{"formula": "Sc2N3", "sg": "P-3m1", "case": "on the lattice of U2N3", "xc": "r2SCAN", "remark": "without LO-TO splitting", "highest phonon wavenumber at q = 0 (without LO–TO splitting) [1/cm]": 385}